## Al4Ge2RhY2 (I4/mmm), (100) facet, 6.2 Å film
HISS results
remark: doubtful: it includes the strain energy of another functional's geometry
surface energy: 1.45 J/m^2

## ordered CuGaSe0.5Te1.5 (C2), Pb substitutional on Ga, 1 in 8
hybrid DFT (HSE06) results
calculated maximum gap around the Fermi energy: 0.343 eV
calculated electronic gap between occupied and empty levels: 0.000 eV

## Hf2N6YZr3 (C2/m)
hybrid DFT (HSE06) results
remark: doubtful: it includes the strain energy of another functional's geometry
E_form: -1.82 eV atom⁻¹

## ordered NbWS2.5Se1.5 (Cm), neutral S monovacancy (site 5 of 5), 24-atom cell, from the pure elements
DFT (r2SCAN) results
remark: doubtful: it includes the strain energy of another functional's geometry
formation energy E_f: 2.46 eV

## Au2Sb (P63/mmc)
MS-PBEl results
near-Fermi-level density of states (DOS, window half-width ≈ 0.2 eV): 0.326 states/eV per atom

## Mg3PtPd (Cmcm), (001) surface, 9.1 Å film
DFT (r2SCAN) results
mean nearest-neighbour distance: 2.648 angstrom
distance between the top and bottom atomic planes of the slab: 7.187 angstrom
minimum interatomic distance: 2.558 angstrom

## NiTa3 (Pm-3n), neutral Ta monovacancy, 32-atom cell
HSE12 results
near-Fermi-level density of states (DOS, window half-width ≈ 0.4 eV): 0.501 states/eV per atom

## F6LiRbRh (P312), (11-20) facet, 10.5 Å film
HLE16 results
maximum spin magnetic moment on a single atom: 0.728 μB

## ordered ZnSe0.5Te0.125S0.375 (R3m)
DFT-PBEsol results
average volume per atom: 21.8 A^3/atom

## ordered Ga0.2Al0.8P0.4Sb0.6 (Cm), (010) facet, 4.2 Å film
HSE03 results
remark: doubtful: it includes the strain energy of another functional's geometry
surface energy: 0.53 J/m^2

## Ti4SnSiN2 (P-6m2), P substituting for N, 1 in 8
DFT (r2SCAN) results
substitution energy E_sub: 2.72 eV

## ordered Ga0.5Al0.5As0.5Sb0.5 (R3m), neutral Sb interstitial, 32-atom cell, from the pure elements
DFT-PBEsol results
remark: doubtful
formation energy E_f: 2.58 eV

## Ga2Mg6Pt (P-62m), (10-10) facet, 6.7 Å film
hybrid DFT (HSE06) results
work function φ: 4.08 eV

## FeNbO6Sr2 (P2_1/c)
r2SCAN+rVV10 results
remark: not the ground state
magnetization M: 0.50 μB/atom

## ordered Cd0.25Zn0.75Se0.25Te0.75 (R3m), Bi substitutional on Te (site 3 of 3), 1 in 12
DFT (LDA) results
remark: doubtful: the moment doesn't fit the electron count, so bands are partly filled on this k-mesh
total spin moment ms of the cell: 0.545 μB
maximum spin magnetic moment on a single atom: 0.232 μB

## AgDyTe2 (P-42_1m)
DFT (r2SCAN) results
magnetization M: 1.23 μB/atom